Computed values

SiMe3Cl adsorbed on bare rutile SnO2(110), coverage 0.78 per nm², reacted: split into SiC3H9 (on O) and Cl (on Sn), 1 Si-Cl bond opened
functional: r2SCAN+rVV10
remark: not checked against measurements; depends on the slab's thickness; other products may be lower
E_ads for reactive adsorption from the gas phase (negative if exothermic): -2.69 eV

cleavage of hydrogen from surface-bound AlH3Cl, with AlH2Cl and H both staying adsorbed, on RuAl(100) terminated by aluminum
functional: rev-vdW-DF2
remark: this method puts whole depositions too far uphill
reaction energy with each species adsorbed separately: 0.57 eV

bixbyite In2O3 (space group Ia-3), vacancy of O, in its lowest form at each charge
functional: r²SCAN
remark: the supercell may bias an open shell's anisotropy; not checked against measurements
lowest of the three principal elastic dipole components, charge +1, Fermi level pinned to the VBM (positive = lattice dilation): 3.2 eV
intermediate principal component of the defect elastic dipole in charge state +1, Fermi energy at the valence-band maximum, positive for a defect that expands the host: 4.8 eV
highest principal component of the elastic dipole tensor, P_max (charge state +1, Fermi level at the valence band maximum, positive for expansion of the host): 6.3 eV

aqueous conversion of [Ta(C7H5O2)(OH)4(H2O)] (distorted octahedral, singlet, ligand bound by 1 carboxyl O) to [Ta(C7H5O2)(OH)4] (octahedral, singlet, ligand bound by 2 carboxyl O), balanced by liquid water; ligand, in any protonation state: benzoate
functional: r2SCAN-D4/SMD//B3LYP-D4 with no outer waters
remark: not checked against measurements
standard free energy change ΔG° at 25 °C: 10.2 kJ mol⁻¹

oxygen-transfer redox reaction CuCl(g) + N2O(g) → CuOCl(g) + N2(g)
functional: CCSD(T)//ωB97X-D3(BJ)
remark: the same calculation in ωB97M-V missed its lab check on activation energies; a large T1 diagnostic; its basis overbinds saddles with such heavy atoms, so the barrier is probably too low
ΔHTS (T = 298 K, triplet, step 1/2, rel. to separated reactants): 180.8 kJ mol⁻¹

HfSiO4 (space group I41/amd), B on Si's site next to interstitial H, charge 0, C1 symmetry, local vibrational mode: the 2nd highest of 4
functional: PBEsol at r2SCAN's lattice
remark: its lab check passed, but had no case like this
harmonic wavenumber: 1165 1/cm

low-cristobalite SiO2(101) carrying 4.9 single (non-geminal) silanols per nm², reaction O-[C3H9Si]* + Ru(EtCp)2 → O-Ru(EtCp)* + [C3H9Si]EtCp (Ru(EtCp)2 = bis(ethylcyclopentadienyl)ruthenium) at a full inhibitor layer of (dimethylamino)trimethylsilane (bound by SiMe3(NMe2) + H* → SiC3H9* + C2H7N; 2.5 per nm²), 1.63 nm² supercell, gas pressure 10 Pa
functional: transition-state theory on optB88-vdW//r2SCAN+rVV10
remark: not checked against measurements; from a constrained structure, not a true saddle; with estimated vibrations
log k (base 10, k in s⁻¹) for the surface reaction from the adsorbed state at 250 °C: -38.5

tantalum adatom layer on the aluminum-terminated Al3Ta(110) surface, slab cell with a surface area of 1.4 nm²
functional: RPBE//rev-vdW-DF2
remark: not checked against measurements; lies above a mixture of thinner and denser layers in rev-vdW-DF2
average formation energy per adsorbate at a coverage of 15.8 nm⁻², relative to bulk Ta: 0.66 eV

BaAu (space group Pnma), r2SCAN structure, axes b < c < a
functional: LAK + Boltzmann transport with a constant mean free path
remark: not checked against measurements
orbital MR (B ⊥ I, Bλ = 100 T nm, three-axis average): 2.5 %
orbital MR (B ⊥ I, Bλ = 1000 T nm, three-axis average): 81 %
ordinary (orbital) longitudinal magnetoresistance averaged over three axes at a field–mean-free-path product of 100 T nm: 1.3 %
ordinary (orbital) longitudinal magnetoresistance averaged over three axes at a field–mean-free-path product of 1000 T nm: 27 %

gaseous OAc⁺, singlet, rearranged, cation of: the neutral radical of the acetato ligand
functional: ωB97X-D3(BJ)
ZPE: 1.384 eV
lowest harmonic frequency: 77 1/cm
highest vibrational frequency in the harmonic approximation: 3270 1/cm

orthorhombic (Pca2_1) HfO2(001) ferroelectric capacitor with Ta(110) electrodes at zero bias, single-domain ferroelectric 8 cation planes thick, misfit taken up by straining bcc Ta, abrupt interfaces, taking P = 0 for cubic fluorite
functional: r2SCAN+rVV10
remark: not checked against measurements
out-of-plane polarization Pz of the film's central structure, evaluated at zero field with cubic fluorite as the reference: 60.0 μC/cm2
electric displacement field at the center of the film: 61.2 μC/cm2
through-thickness strain in the middle of the film relative to bulk strained to the same in-plane lattice: -0.3 %
avg. out-of-plane polar cation–anion offset (bulk): 0.29 Å

gas-phase reaction GeCl2(OH)⁻ → GeCl2 + OH⁻
functional: ωB97M-V//ωB97X-D3(BJ)
remark: not checked against measurements
E_diss at 0 K: 4.00 eV

C dangling bond (backed by three Si) with added OH near the interface of SiO2 on the polar faces of 4H-SiC, in the 4H-SiC, 0.9 Å away from interface 2 with SiO2, C face (000-1)
functional: HSE
remark: one site in one model
net magnetic moment (spin only) in charge state 0: 0.00 Bohr magnetons

gas-phase dissociative electron attachment e⁻ + Ta(NtBu)(OH)3 → Ta(OH)3⁻ + NtBu
functional: B2GP-PLYP-D3(BJ)//ωB97X-D3(BJ)
remark: not checked against measurements; spin-contaminated
0 K thermochemical threshold energy: 6.23 eV

aqueous conversion of [In(C3H11N2)(OH)(H2O)4]³⁺ (octahedral, singlet, ligand bound by 1 amine N, protonated at amine N) to [In(C3H10N2)(H2O)4]³⁺ (octahedral, singlet, ligand bound by 2 amine N), balanced by liquid water; ligand, in any protonation state: 1,3-diaminopropane
functional: r2SCAN-D4/SMD//B3LYP-D4 with no outer waters
remark: not checked against measurements
standard free energy change ΔG° at 25 °C: -5.8 kJ mol⁻¹

Ruddlesden-Popper Sr5Ti4O13, (001) film at 0% biaxial strain, space group Ccc2, the ideal Ruddlesden-Popper cell's axes a ≤ b, single domain at 0 K and fixed strain
functional: GGA-PBEsol
remark: the same calculation in r2SCAN+rVV10 missed its lab check; functionals disagree on whether it's polar; the cell is polar, so this may be a frozen ferroelectric's response
Tr(ε_static)/3: 1280
static k value in the film thickness direction: 51.3
εa(0): 1900
static permittivity εb: 1900
static relative permittivity along the c axis: 51.3

amorphous InGaZnO4 (cooled at 270 K/ps), Zn atom (bonded to 4 O at 1.99 to 2.05 Å), defect-free, quenched sample 4
functional: HSE06 on r2SCAN geometries
remark: such values missed their lab check; a learned potential made the glass
⁶⁷Zn quadrupole coupling constant (C_Q): 23.0 MHz

NH2/NH-terminated β-Si3N4(0001) (6.0 NH2 nm⁻², 6.0 NH nm⁻²), band of the antisymmetric Si-N stretch of NH bonded to two Si (one mode per cell) at the reacting site before the step N-H* + Hf(OMe)4 → N-Hf(OMe)3* + MeOH, 1.5 nm² per periodic cell
functional: rev-vdW-DF2
bond length averaged over the stretching bonds: 1.718 Å

amorphous In-Zn oxide (In:Zn = 1:1), O atom (bonded to 3 In and 1 Zn; 3.88 Å from the defect) at interstitial H (charge +1; as a hydroxyl; nearest metals Zn at 2.3 Å, Zn at 2.5 Å, In at 2.6 Å, Zn at 2.9 Å and In at 2.9 Å)
functional: r²SCAN
remark: not checked against measurements; a learned potential made the glass; without the cell's charged background, about 0.2 eV higher per unit of positive charge; with the core hole its sign may differ
initial-state O 1s binding energy relative to the average for oxygen in the defect-free film: 0.18 eV
initial-state ΔBE(O 1s) vs. the same atom without the defect: 0.05 eV

zinc-blende InP (space group F-43m), Si migration by the interstitial mechanism, path: the lowest for long-range travel, charge +2
functional: r²SCAN
remark: a rival form or path lies close; this method missed its lab check
Em(ΔV/V0 = -1.5%, hydrostatic strain): 1.323 eV
Em(ΔV/V0 = +1.5%, hydrostatic strain): 1.214 eV
activation energy for migration in the most favorable orientation, (001) biaxial strain of -2%: 1.230 eV
activation energy for migration in the most favorable orientation, (001) biaxial strain of +2%: 1.137 eV
minimum hopping barrier among orientations at ε = -1% under uniaxial stress σ ∥ [110]: 1.199 eV
minimum hopping barrier among orientations at ε = +1% under uniaxial stress σ ∥ [110]: 1.199 eV

hydrolytic cleavage of the silicon–oxygen bond of the SiO2 model compound Si(OH)3-OSi(OH)3 facilitated by aqueous H2SO4, associative mechanism, 3 additional explicit waters, preformed etchant complex at 1 mol/L
functional: B3LYP-D4/C-PCM
remark: this method missed its lab check
Gibbs free energy rise ΔG (25 °C, between the two barrier-defining points of ωB97M-V): 73.8 kJ mol⁻¹

gas-phase dissociation InEt2(hmds) → InEt2 + hmds, hmds: bis(trimethylsilyl)amido
functional: r2SCAN-D4//ωB97X-D3(BJ)
remark: not checked against measurements
0 K bond dissociation energy: 3.37 eV

isolated Pt atom on substrate-free 1H-TaS2 single layer with a through-thickness S divacancy, one S atom missing from each face at the same lateral site
functional: rev-vdW-DF2
remark: not checked against measurements; leaving the opening costs more
energy barrier for passing through the monolayer from the landing site: 1.07 eV

gas-phase reaction ZrEtCl3 → ZrHCl3 + C2H4
functional: PBE0-D3(BJ)
remark: not checked against measurements; the saddle lies below the separated products
Δ‡H at 298 K (one step): 124.2 kJ mol⁻¹
ΔS^‡ for one step at 298 K, 1 bar: -20 J/(mol K)

YCuSi (space group #194), crystal structure from r2SCAN
functional: r²SCAN
vF (Fermi-surface average): 4.45 ×10⁵ m/s

tetragonal BaTiO3 (space group P4mm), Zr on Ba's site
functional: DD-RSH-CAM
remark: the perfect host is probably unstable at 0 K
zero-phonon transition energy for hole capture by the q = +1 defect: 3.58 eV
reorganisation energy λ for hole capture by a centre of charge +1: 1.23 eV
mean phonon energy ħω for hole capture at q = +1: 81 meV
lower bound on the HR factor for hole capture at charge +1: 15.3
classical activation energy for non-radiative capture of a hole by the defect with charge +1: 1.12 eV
luminescence band maximum for radiative capture of a hole by the defect with charge +1: 2.35 eV

initially bare monoclinic HfO2(-111), after replacing 5.3 O per nm² by S, 1.31 nm² cell
functional: r2SCAN+rVV10
VBM of the upper half of the slab vs. vacuum: -6.56 eV
LUMO level of the upper half of the slab relative to vacuum: -3.94 eV

gas-phase silylation reaction IrCl3 + Si2H6 → Ir(SiH3)Cl2 + SiH3Cl
functional: PBE0-D3(BJ)//ωB97X-D3(BJ)
remark: not checked against measurements; strong spin-orbit coupling is left out
H(products) − H(reactants) at 298 K: -167.8 kJ mol⁻¹

bimolecular gas-phase addition step H2 + WO2Cl2 → WH(O)(OH)Cl2
functional: ωB97M-V//ωB97X-D3(BJ)
remark: not checked against measurements
H(TS) − H(separated reactants) at 298 K on the singlet (S = 0) surface: 152.7 kJ mol⁻¹

Al(CH3CH(CH2)CH3)3 adsorbed on Al-terminated θ-CuAl2(001) precovered with 1.6 dmap per nm², 1.83 nm² cell, dmap: 1-dimethylamino-2-propoxide
functional: optB88-vdW//rev-vdW-DF2
remark: the same calculation in rev-vdW-DF2 missed its lab check on clean surfaces; an adsorbed state may be short-lived; only a state on top of the layer, and a chemisorbed one may have been missed; it may split as it lands
adsorption energy, with more negative values meaning stronger binding: -1.09 eV

parallel-oriented WS2 bilayer during a lateral shift of its top layer from AbA BcB to AbA CaC stacking, P = 0.5 GPa along the layer normal, ABC notation starting at the bottom, uppercase for anion sites
functional: DFT-LDA
remark: the same calculation in r2SCAN+rVV10 missed its lab check
shear domain wall width (Frenkel-Kontorova model): 3.58 nm

gas-phase dissociation BMe3(NCMe)⁺ → BMe3 + MeCN⁺, NCMe: acetonitrile
functional: ωB97M-V//ωB97X-D3(BJ)
remark: not checked against measurements
E_diss at 0 K: 3.83 eV